| crystal | case | method | remark | barrier to hop into a neighbouring Mo vacancy [eV] | activation energy of the vacancy hop relative to Mo's own (barrier difference less binding) [eV] |
|---|---|---|---|---|---|
| Ga at an Mo site in a-Mo₂C | arithmetic mean over sites | RPBE on r2SCAN geometries | not checked against measurements; a learned potential made the glass; only 1 site gave a value; sites were chosen for an easy hop of the host's atom | 0.65 | -0.15 |
| Ge on Mo's site in amorphous Mo2C | mean over sites | RPBE on r2SCAN geometries | not checked against measurements; a learned potential made the glass; only 1 site gave a value; sites were chosen for an easy hop of the host's atom | 1.16 | 0.37 |